When Zn3Ir2RhY3 [P-62m] is calculated with DFT (r2SCAN), the Im ε_inter at ħω = 3 eV is 14 and the Im ε_inter at ħω = 5 eV is 6.7.

When Ag2Zn3 [I4/mmm] is calculated with DFT (r2SCAN), the stiffness coefficient c11 is 139 GPa, the stiffness coefficient c12 is 76.0 GPa, the stiffness coefficient c13 is 103 GPa, the stiffness coefficient c33 is 103 GPa, the stiffness coefficient c44 is 63.3 GPa and the stiffness coefficient c66 is 45.4 GPa.

We ran DFT (r2SCAN) on Ir3Cr [Pm-3m] and found that its reflection dip wavelength λ_dip is 660 nm and its reflectance at the local minimum of the reflection spectrum is 58 %.

When UYbO4 [R-3m] is calculated with hybrid DFT (HSE06), the maximum absolute site-projected moment within Yb spheres is 0.97 μ_B and the maximum absolute site-projected moment within U spheres is 0.85 μ_B.

When Ga2RhNiCo2Mn2 [P-4m2] is calculated with DFT (r2SCAN), the L* is 77, the color coordinate a* is -1, the CIE 1976 b* coordinate is 5 and the CIELAB chroma is 5.

We ran r2SCAN+rVV10 on FeY [R-3m] and found that its reflectivity (450 nm) is 53 %, its reflectivity (550 nm) is 50 %, its reflectivity (633 nm) is 48 % and its reflectivity (650 nm) is 47 %.

We ran GW (G₀W₀@r2SCAN) on Sr2Ta2O7 [Cmc21] and found that its theoretical VBM–CBM gap is 5.09 eV. Experiment gives Sr2Ta2O7 (Cmcm) a band gap of 4.5 eV.

We ran DFT (r2SCAN) on Zn2CaK2O4 [C2/m] and found that its effective electron mass in the b direction is 0.36 m_e, its electron m* at 7° relative to the a axis is 0.37 m_e and its electron effective mass in a direction tilted 7 degrees from the perpendicular to the ab plane is 0.47 m_e.

When Sn7Ir2La3 [Cmmm] is calculated with DFT (r2SCAN), the Im ε_inter at ħω = 0.5 eV is 46, the Im ε_inter at ħω = 0.75 eV is 28, the Im ε_inter at ħω = 1 eV is 23, the Im ε_inter at ħω = 1.25 eV is 24, the Im ε_inter at ħω = 1.5 eV is 24 and the Im ε_inter at ħω = 2 eV is 25.

We ran DFT (r2SCAN) on LaZn2P2 [P-3m1] (remark: metallic, and in good metals electrons carry most of the heat) and found that its bulk-to-shear modulus ratio is 2.12, its compressional wave velocity is 4.97 km s⁻¹, its transverse wave speed cT is 2.67 km s⁻¹, its average sound velocity is 2.99 km s⁻¹, its Debye temp. is 327 K and its minimum lattice thermal conductivity is 0.78 W/m-K.

When PtIrTi6 [Pm-3] is calculated with DFT (r2SCAN), the electronic density of states at the Fermi level N(EF) is 0.74 per eV per atom.

We ran DFT (r2SCAN) on Al2GaPd4Mg [R-3m] (remark: metallic, and in good metals electrons carry most of the heat) and found that its bulk-to-shear modulus ratio is 3.02, its compressional wave velocity is 5.11 km s⁻¹, its transverse wave speed cT is 2.45 km s⁻¹, its average sound velocity is 2.75 km s⁻¹, its Debye temp. is 336 K and its minimum lattice thermal conductivity is 0.93 W/m-K.